Calculated properties

Task: estimate the r²SCAN result for hexagonal HfBeGa (P63/mmc).
Answer: shear modulus 101.3 GPa and Young's modulus 243 GPa

Q: What does r2SCAN+U give for orthorhombic FeO2 (Pbca)?
A: The shear modulus is 75.1 GPa and the Young's modulus is 199 GPa.

Q: What does r2SCAN+rVV10 give for α-SnO (P4/nmm)?
A: The shear modulus is 30 GPa and the Young's modulus is 74 GPa.

Task: estimate the r2SCAN+rVV10 result for rhombohedral Ba2Mg(BO3)2 (R-3m).
Answer: shear modulus 32 GPa and Young's modulus 86 GPa

Task: estimate the r²SCAN result for orthorhombic BaGa2 (Imma).
Answer: shear modulus 29 GPa and Young's modulus 70 GPa

Task: estimate the r²SCAN result for orthorhombic ScPb2 (Cmcm).
Answer: shear modulus 27 GPa and Young's modulus 69 GPa

Q: What does r2SCAN+rVV10 give for orthorhombic TlAgSe (Pnma)?
A: The shear modulus is 14 GPa and the Young's modulus is 39 GPa.

Task: estimate the PBE result for Ta2Ni3Si (P63/mmc).
Answer: shear modulus 113 GPa and Young's modulus 290 GPa